Calculations on YbFe4Ge2 (P42/mnm) with DFT (r2SCAN) yield a magnitude of ms(Fe) with SOC of 2.73 Bohr magnetons and a net spin magnetic moment including spin–orbit interaction of 10.34 μB per formula unit.
With r2SCAN+U, we obtain for K2WCl2F4 (C2/m) a magnitude of ms(W) with SOC of 0.88 Bohr magnetons.
Calculations on Tl₂Ag₂USe₄ (C2/m) with r2SCAN+rVV10 yield a magnitude of ms(U) with SOC of 1.92 Bohr magnetons and a net spin magnetic moment including spin–orbit interaction of 1.92 μB per formula unit.
Calculations on NaPuF₄ (P4/mmm) with r2SCAN+U yield a magnitude of ms(Pu) with SOC of 4.30 Bohr magnetons.
Calculations on CsFe2SnCl8 (C2/m) with r2SCAN+U+rVV10 yield a magnitude of ms(Fe) with SOC of 3.69 Bohr magnetons and a net spin magnetic moment including spin–orbit interaction of 9.00 μB per formula unit.
Calculations on CoIr (Pnma) with DFT (r2SCAN) yield a magnitude of ms(Co) with SOC of 1.90 Bohr magnetons, a magnitude of ms(Ir) with SOC of 0.29 Bohr magnetons and a net spin magnetic moment including spin–orbit interaction of 2.05 μB per formula unit.
Calculations on RbNp₂F₁₁ (Ibam) with DFT (r2SCAN) yield a magnitude of ms(Np) with SOC of 1.63 Bohr magnetons.
With DFT (r2SCAN), we obtain for AgPuO4 (Cmmm) a magnitude of ms(Pu) with SOC of 1.22 Bohr magnetons.
Calculations on Cm₂SeCl₄ (C2/c) with r2SCAN+rVV10 yield a Cm spin moment magnitude (with SOC) of 6.54 Bohr magnetons.
With DFT (r2SCAN), we obtain for Ti₂IrPdAl₂ (P-6m2) a magnitude of ms(Ti) with SOC of 0.32 Bohr magnetons.
With r2SCAN+rVV10, we obtain for CsLiNpCl₆ (P-31c) a magnitude of ms(Np) with SOC of 2.72 Bohr magnetons and a net spin magnetic moment including spin–orbit interaction of 2.87 μB per formula unit.
Calculations on PdIrVS₄ (Imma) with DFT (r2SCAN) yield a magnitude of ms(V) with SOC of 1.58 Bohr magnetons and a net spin magnetic moment including spin–orbit interaction of 1.67 μB per formula unit.